Relaxed structures from a DFT study of SiH2CH3 adsorbed on Si-terminated Mo3Si(110) precovered with 7.4 Br per nm²

They can include metastable forms and reference structures, such as a clean host or a free molecule. Learned potentials proposed many of the starting structures, and made any amorphous part.

A slab (Br10CH5Mo48Si25), relaxed in rev-vdW-DF2 with the first 32 atoms held:
89
Lattice="11.9807 0 0 -3.9936 11.2955 0 0 0 25" pbc="T T F"
Si 5.99 0 6
Si 9.984 1.412 6
Si 1.997 2.824 6
Si 5.99 4.236 6
Si -1.997 5.648 6
Si 1.997 7.06 6
Si 5.99 8.472 6
Si -1.997 9.884 6
Mo 0.499 0.706 6.865
Mo 3.494 0.706 6.865
Mo -0.499 3.53 6.865
Mo 8.486 3.53 6.865
Mo 4.493 6.354 6.865
Mo 7.488 6.354 6.865
Mo 0.499 9.178 6.865
Mo 3.494 9.178 6.865
Mo 7.987 0.706 7.729
Mo 5.99 2.118 7.729
Mo 3.994 3.53 7.729
Mo 1.997 4.942 7.729
Mo 0 6.354 7.729
Mo -1.997 7.766 7.729
Mo 7.987 9.178 7.729
Mo 5.99 10.589 7.729
Mo 1.498 2.118 8.594
Mo 10.483 2.118 8.594
Mo 6.489 4.942 8.594
Mo 9.485 4.942 8.594
Mo 2.496 7.766 8.594
Mo 5.491 7.766 8.594
Mo -1.498 10.589 8.594
Mo 1.498 10.589 8.594
Si 4.007 1.428 9.422
Si 7.974 2.831 9.412
Si 4.015 5.641 9.426
Si 7.989 7.066 9.416
Si -0.019 8.477 9.427
Si 3.996 9.889 9.449
Si 7.979 11.282 9.448
Si 0.011 4.243 9.46
Mo 9.458 0.64 10.326
Mo 6.549 0.793 10.327
Mo 2.555 3.608 10.328
Mo 1.458 6.295 10.336
Mo -1.428 6.423 10.308
Mo -2.587 9.125 10.333
Mo 6.536 9.244 10.343
Mo 5.417 3.434 10.408
Mo 1.992 0.723 11.128
Mo -0.024 2.099 11.125
Mo 9.984 3.511 11.14
Mo 7.998 4.947 11.076
Mo 6.004 6.379 11.125
Mo 3.987 7.769 11.149
Mo 1.995 9.149 11.098
Mo 0.017 10.604 11.101
Mo 7.662 2.304 12.037
Mo 0.408 4.864 12.118
Mo 3.604 5.154 12.052
Mo 8.331 7.585 12.061
Mo -0.369 7.906 12.054
Mo 4.471 10.476 12.057
Mo 4.294 1.846 12.207
Mo 7.555 10.658 12.263
Si -1.969 9.867 12.638
Si 2.008 11.262 12.646
Si 1.965 2.837 12.664
Si 6.02 4.298 12.72
Si -1.925 5.659 12.684
Si 9.991 1.391 12.845
Si 1.966 7.054 12.851
Si 5.989 8.497 12.858
H 7.112 10.689 14.036
Br 7.318 3.178 14.489
Br 4.406 5.031 14.52
Br 8.796 6.464 14.541
Br 3.23 10.718 14.549
Br 1.028 3.848 14.595
Br -0.645 8.995 14.579
Si -3.403 10.269 14.631
Br 4.211 1.578 14.734
Br 2.08 7.337 15.15
Br 5.67 8.2 15.139
Br 10.174 1.759 15.151
H 8.331 8.995 15.333
H 1.315 1.239 15.454
C 1.162 0.239 15.869
H -1.899 11.185 16.333
H 0.38 0.29 16.644

A slab (Br10CH5Mo48Si25), relaxed in rev-vdW-DF2 with the first 32 atoms held:
89
Lattice="11.9807 0 0 -3.9936 11.2955 0 0 0 25" pbc="T T F"
Si 5.99 0 6
Si 9.984 1.412 6
Si 1.997 2.824 6
Si 5.99 4.236 6
Si -1.997 5.648 6
Si 1.997 7.06 6
Si 5.99 8.472 6
Si -1.997 9.884 6
Mo 0.499 0.706 6.865
Mo 3.494 0.706 6.865
Mo -0.499 3.53 6.865
Mo 8.486 3.53 6.865
Mo 4.493 6.354 6.865
Mo 7.488 6.354 6.865
Mo 0.499 9.178 6.865
Mo 3.494 9.178 6.865
Mo 7.987 0.706 7.729
Mo 5.99 2.118 7.729
Mo 3.994 3.53 7.729
Mo 1.997 4.942 7.729
Mo 0 6.354 7.729
Mo -1.997 7.766 7.729
Mo 7.987 9.178 7.729
Mo 5.99 10.589 7.729
Mo 1.498 2.118 8.594
Mo 10.483 2.118 8.594
Mo 6.489 4.942 8.594
Mo 9.485 4.942 8.594
Mo 2.496 7.766 8.594
Mo 5.491 7.766 8.594
Mo -1.498 10.589 8.594
Mo 1.498 10.589 8.594
Si 4.005 1.415 9.444
Si 7.987 2.826 9.41
Si 0.003 4.262 9.414
Si 3.991 5.644 9.45
Si 7.989 7.063 9.45
Si -0.002 8.445 9.414
Si 3.994 9.881 9.411
Si 7.976 11.292 9.444
Mo 9.416 0.634 10.306
Mo 6.558 0.777 10.307
Mo 5.454 3.471 10.338
Mo 2.556 3.581 10.335
Mo -2.556 9.126 10.335
Mo 6.527 9.236 10.338
Mo 1.462 6.276 10.379
Mo -1.462 6.432 10.378
Mo 1.997 0.705 11.142
Mo 0.037 2.136 11.092
Mo 9.967 3.529 11.098
Mo 7.963 4.929 11.137
Mo 4.017 7.777 11.137
Mo 2.014 9.179 11.099
Mo -0.036 10.571 11.093
Mo 5.99 6.353 11.177
Mo 0.375 4.706 12.039
Mo -0.375 8 12.038
Mo 4.397 1.997 12.059
Mo 3.618 5.044 12.087
Mo 8.363 7.664 12.086
Mo 7.584 10.71 12.062
Mo 7.612 2.219 12.162
Mo 4.37 10.487 12.162
Si 10.046 1.439 12.639
Si 1.943 11.268 12.646
Si 9.936 5.619 12.743
Si 2.046 7.088 12.744
Si 2.043 2.823 12.842
Si -2.043 9.881 12.843
Si 5.986 4.205 12.856
Si 5.994 8.501 12.856
H 7.283 2.267 13.905
H 4.702 10.411 13.898
Si 8.022 0.71 14.106
Br -0.557 4.661 14.518
Br 0.563 8.043 14.516
Br 11.162 0.515 14.582
Br 4.802 0.88 14.568
Br 3.204 5.843 14.564
Br 8.779 6.853 14.561
Br 1.971 2.564 15.137
Br -1.976 10.131 15.139
Br 6.26 4.393 15.155
Br 5.725 8.296 15.156
C 8.072 0.743 15.968
H 8.646 1.624 16.29
H 4.561 11.126 16.342
H 7.054 0.824 16.371

A slab (Br10CH5Mo48Si25), relaxed in rev-vdW-DF2 with the first 32 atoms held:
89
Lattice="11.9807 0 0 -3.9936 11.2955 0 0 0 25" pbc="T T F"
Si 5.99 0 6
Si 9.984 1.412 6
Si 1.997 2.824 6
Si 5.99 4.236 6
Si -1.997 5.648 6
Si 1.997 7.06 6
Si 5.99 8.472 6
Si -1.997 9.884 6
Mo 0.499 0.706 6.865
Mo 3.494 0.706 6.865
Mo -0.499 3.53 6.865
Mo 8.486 3.53 6.865
Mo 4.493 6.354 6.865
Mo 7.488 6.354 6.865
Mo 0.499 9.178 6.865
Mo 3.494 9.178 6.865
Mo 7.987 0.706 7.729
Mo 5.99 2.118 7.729
Mo 3.994 3.53 7.729
Mo 1.997 4.942 7.729
Mo 0 6.354 7.729
Mo -1.997 7.766 7.729
Mo 7.987 9.178 7.729
Mo 5.99 10.589 7.729
Mo 1.498 2.118 8.594
Mo 10.483 2.118 8.594
Mo 6.489 4.942 8.594
Mo 9.485 4.942 8.594
Mo 2.496 7.766 8.594
Mo 5.491 7.766 8.594
Mo -1.498 10.589 8.594
Mo 1.498 10.589 8.594
Si 4.001 1.433 9.429
Si 0.009 4.246 9.431
Si 3.992 5.64 9.417
Si 7.973 7.075 9.413
Si 4.009 9.862 9.427
Si 7.982 11.281 9.423
Si 7.978 2.815 9.457
Si -0.012 8.47 9.454
Mo 9.43 0.625 10.322
Mo 6.526 0.757 10.334
Mo 2.535 3.589 10.332
Mo 1.447 6.298 10.32
Mo -1.461 6.414 10.33
Mo -2.568 9.101 10.343
Mo 5.458 3.465 10.366
Mo 6.566 9.278 10.399
Mo 1.998 0.702 11.106
Mo -0.008 2.118 11.103
Mo 9.985 3.559 11.1
Mo 8.013 4.965 11.136
Mo 5.991 6.359 11.097
Mo 3.964 7.736 11.12
Mo 0.032 10.6 11.098
Mo 1.992 9.169 11.151
Mo 4.336 10.432 12.023
Mo 4.389 1.919 12.077
Mo 7.539 2.209 12.087
Mo 0.386 4.843 12.053
Mo 3.557 5.065 12.077
Mo 8.344 7.546 12.088
Mo -0.409 7.831 12.066
Mo 7.69 10.885 12.207
Si 9.985 1.453 12.656
Si 1.987 2.817 12.732
Si 6.048 4.189 12.744
Si 5.953 8.433 12.699
Si -1.958 9.9 12.654
Si 1.936 7.01 12.847
Si 6.003 0.009 12.86
Si -1.963 5.646 12.858
H 3.383 4.965 13.944
Br 3.421 1.762 14.535
Br 0.653 3.775 14.518
Si 4.883 5.115 14.534
Br -0.982 8.969 14.546
Br 4.781 9.538 14.48
Br 8.758 1.977 14.582
Br 7.688 7.649 14.573
H 5.058 6.58 14.68
Br 7.899 11.172 14.729
Br 9.837 5.305 15.147
Br 2.064 7.247 15.154
Br 1.902 11.022 15.161
H 5.207 3.264 16.202
C 4.883 4.311 16.226
H 3.884 4.37 16.683
H 5.586 4.894 16.842

A slab (Br10CH5Mo48Si25), relaxed in rev-vdW-DF2 with the first 32 atoms held:
89
Lattice="11.9807 0 0 -3.9936 11.2955 0 0 0 25" pbc="T T F"
Si 5.99 0 6
Si 9.984 1.412 6
Si 1.997 2.824 6
Si 5.99 4.236 6
Si -1.997 5.648 6
Si 1.997 7.06 6
Si 5.99 8.472 6
Si -1.997 9.884 6
Mo 0.499 0.706 6.865
Mo 3.494 0.706 6.865
Mo -0.499 3.53 6.865
Mo 8.486 3.53 6.865
Mo 4.493 6.354 6.865
Mo 7.488 6.354 6.865
Mo 0.499 9.178 6.865
Mo 3.494 9.178 6.865
Mo 7.987 0.706 7.729
Mo 5.99 2.118 7.729
Mo 3.994 3.53 7.729
Mo 1.997 4.942 7.729
Mo 0 6.354 7.729
Mo -1.997 7.766 7.729
Mo 7.987 9.178 7.729
Mo 5.99 10.589 7.729
Mo 1.498 2.118 8.594
Mo 10.483 2.118 8.594
Mo 6.489 4.942 8.594
Mo 9.485 4.942 8.594
Mo 2.496 7.766 8.594
Mo 5.491 7.766 8.594
Mo -1.498 10.589 8.594
Mo 1.498 10.589 8.594
Si 3.996 1.43 9.429
Si 0.005 4.245 9.422
Si 3.978 5.648 9.41
Si 7.975 7.059 9.432
Si 4.008 9.875 9.416
Si 7.971 11.288 9.419
Si 7.996 2.811 9.451
Si -0.014 8.445 9.462
Mo 9.431 0.607 10.347
Mo 6.53 0.758 10.325
Mo 5.465 3.462 10.316
Mo 2.55 3.609 10.325
Mo 1.425 6.285 10.342
Mo -2.557 9.1 10.316
Mo -1.461 6.404 10.416
Mo 6.559 9.282 10.393
Mo 1.999 0.696 11.087
Mo -0.005 2.114 11.11
Mo 9.986 3.562 11.1
Mo 7.981 4.933 11.15
Mo 5.979 6.318 11.098
Mo 3.982 7.763 11.084
Mo 0.023 10.603 11.095
Mo 1.996 9.198 11.153
Mo 4.442 1.998 12.04
Mo 3.653 5.104 12.026
Mo 8.391 7.595 12.028
Mo 7.515 2.225 12.058
Mo 0.367 4.729 12.115
Mo -0.369 7.909 12.141
Mo 4.311 10.373 12.106
Mo 7.687 10.873 12.204
Si 9.985 1.458 12.645
Si -1.975 9.916 12.645
Si 1.996 2.81 12.667
Si 1.945 7.048 12.708
Si 5.916 8.426 12.665
Si 5.968 4.175 12.844
Si 5.967 0.066 12.86
Si 9.976 5.632 12.904
Br 7.248 7.713 14.447
Br 3.24 2.033 14.506
Br 8.77 2.09 14.523
Br 3.219 6.163 14.521
Br 0.414 3.998 14.615
Br -1.041 9.02 14.584
Br 4.554 9.826 14.595
Br 7.858 11.165 14.728
Br 6.173 4.394 15.145
Br 1.658 11.171 15.148
Si -1.872 5.8 15.385
H -0.545 6.427 15.657
H 9.117 6.872 15.705
H 10.35 3.573 16.601
H 8.669 4.19 16.644
C 9.729 4.473 16.668
H 9.927 4.966 17.636

A slab (Br10CH5Mo48Si25), relaxed in rev-vdW-DF2 with the first 32 atoms held:
89
Lattice="11.9807 0 0 -3.9936 11.2955 0 0 0 25" pbc="T T F"
Si 5.99 0 6
Si 9.984 1.412 6
Si 1.997 2.824 6
Si 5.99 4.236 6
Si -1.997 5.648 6
Si 1.997 7.06 6
Si 5.99 8.472 6
Si -1.997 9.884 6
Mo 0.499 0.706 6.865
Mo 3.494 0.706 6.865
Mo -0.499 3.53 6.865
Mo 8.486 3.53 6.865
Mo 4.493 6.354 6.865
Mo 7.488 6.354 6.865
Mo 0.499 9.178 6.865
Mo 3.494 9.178 6.865
Mo 7.987 0.706 7.729
Mo 5.99 2.118 7.729
Mo 3.994 3.53 7.729
Mo 1.997 4.942 7.729
Mo 0 6.354 7.729
Mo -1.997 7.766 7.729
Mo 7.987 9.178 7.729
Mo 5.99 10.589 7.729
Mo 1.498 2.118 8.594
Mo 10.483 2.118 8.594
Mo 6.489 4.942 8.594
Mo 9.485 4.942 8.594
Mo 2.496 7.766 8.594
Mo 5.491 7.766 8.594
Mo -1.498 10.589 8.594
Mo 1.498 10.589 8.594
Si 3.997 1.423 9.447
Si 7.992 2.815 9.415
Si 0.01 4.244 9.42
Si 3.977 5.627 9.441
Si -0.009 8.481 9.41
Si 4.012 9.882 9.418
Si -3.985 11.294 9.435
Si 7.984 7.081 9.452
Mo 9.437 0.597 10.344
Mo 6.547 0.79 10.318
Mo 5.45 3.489 10.339
Mo 1.444 6.276 10.34
Mo -1.474 6.449 10.291
Mo 6.574 9.25 10.349
Mo 2.549 3.586 10.36
Mo -2.559 9.105 10.385
Mo 0.02 2.123 11.13
Mo 9.989 3.537 11.054
Mo 7.991 4.954 11.138
Mo 3.985 7.748 11.076
Mo 1.992 9.182 11.081
Mo -0.007 10.59 11.105
Mo 2.001 0.697 11.16
Mo 5.99 6.334 11.159
Mo 7.606 2.299 12.014
Mo 0.395 4.755 12.035
Mo 4.414 2.035 12.074
Mo -0.426 7.897 12.051
Mo 4.288 10.381 12.068
Mo 3.639 5.085 12.17
Mo 7.634 10.785 12.167
Mo 8.347 7.585 12.276
Si 10.013 1.447 12.639
Si 5.991 0.012 12.679
Si -1.981 5.672 12.655
Si 2.037 7.021 12.7
Si 5.962 8.442 12.673
Si 2.021 2.814 12.847
Si -1.923 9.913 12.839
Si 6.029 4.215 12.861
H -0.525 7.924 13.926
Br 8.725 1.992 14.518
Br -0.821 4.821 14.537
Si 0.968 8.014 14.514
Br 4.644 9.217 14.525
Br 5.112 1.154 14.587
H 1.417 9.43 14.573
Br 3.48 5.497 14.699
Br 7.45 11.036 14.651
Br 8.318 7.53 14.789
Br 1.723 2.476 15.09
Br 6.585 4.519 15.074
Br -1.432 10.191 15.098
C 0.808 7.307 16.242
H 0.987 6.228 16.277
H -0.189 7.532 16.647
H 1.567 7.813 16.859

A slab (Br10Mo48Si24), relaxed in rev-vdW-DF2 with the first 32 atoms held:
82
Lattice="11.9807 0 0 -3.9936 11.2955 0 0 0 25" pbc="T T F"
Si 5.99 0 6
Si 9.984 1.412 6
Si 1.997 2.824 6
Si 5.99 4.236 6
Si -1.997 5.648 6
Si 1.997 7.06 6
Si 5.99 8.472 6
Si -1.997 9.884 6
Mo 0.499 0.706 6.865
Mo 3.494 0.706 6.865
Mo -0.499 3.53 6.865
Mo 8.486 3.53 6.865
Mo 4.493 6.354 6.865
Mo 7.488 6.354 6.865
Mo 0.499 9.178 6.865
Mo 3.494 9.178 6.865
Mo 7.987 0.706 7.729
Mo 5.99 2.118 7.729
Mo 3.994 3.53 7.729
Mo 1.997 4.942 7.729
Mo 0 6.354 7.729
Mo -1.997 7.766 7.729
Mo 7.987 9.178 7.729
Mo 5.99 10.589 7.729
Mo 1.498 2.118 8.594
Mo 10.483 2.118 8.594
Mo 6.489 4.942 8.594
Mo 9.485 4.942 8.594
Mo 2.496 7.766 8.594
Mo 5.491 7.766 8.594
Mo -1.498 10.589 8.594
Mo 1.498 10.589 8.594
Si 0.01 0.003 9.433
Si 3.984 1.409 9.433
Si 7.978 2.825 9.432
Si 0.003 4.236 9.418
Si 3.986 5.626 9.446
Si 7.995 7.081 9.446
Si -0.003 8.471 9.418
Si 4.002 9.882 9.432
Mo 9.414 0.627 10.326
Mo 6.56 0.784 10.326
Mo 5.42 3.472 10.321
Mo 1.465 6.248 10.312
Mo -1.465 6.46 10.312
Mo 6.56 9.235 10.32
Mo 2.564 3.605 10.377
Mo -2.564 9.102 10.377
Mo 0.017 2.13 11.107
Mo 9.986 3.526 11.09
Mo 8.004 4.964 11.109
Mo 3.977 7.743 11.109
Mo 1.994 9.181 11.09
Mo -0.017 10.577 11.107
Mo 1.997 0.706 11.153
Mo 5.99 6.354 11.156
Mo 0.414 4.757 12.034
Mo -0.414 7.95 12.034
Mo 4.377 1.977 12.052
Mo 7.654 2.27 12.085
Mo 4.326 10.437 12.085
Mo 7.603 10.73 12.052
Mo 3.651 5.145 12.289
Mo 8.33 7.562 12.289
Si 6.015 0.004 12.684
Si 9.96 1.409 12.684
Si 5.992 4.221 12.681
Si -1.985 5.675 12.665
Si 1.985 7.033 12.665
Si 5.989 8.486 12.681
Si 2.013 2.833 12.842
Si -2.013 9.875 12.842
Br 11.062 0.45 14.543
Br 4.912 0.962 14.543
Br 7.245 3.494 14.549
Br -0.845 4.808 14.529
Br 0.845 7.9 14.529
Br 4.735 9.214 14.549
Br 3.856 5.429 14.804
Br 8.125 7.279 14.804
Br 1.815 2.569 15.109
Br -1.815 10.138 15.109
